DFT results

Calculations on boron nitride [Fmm2, orthorhombic] (-1% biaxial strain in the (010) plane) with rev-vdW-DF2 yield a longest distance from N to its first shell of neighbours of 1.436 Å and a strain normal to the (010) plane of -0.081 %.